{"compound": "Sc2In10CN11", "space_group": "P1", "method": "PBEsol", "max. atomic spin moment ms [μB]": 0.514}
{"compound": "fergusonite NbDyO4(010) surface", "system": "10.9-Å-thick slab", "method": "HSE06", "max. atomic spin moment ms [μB]": 4.912}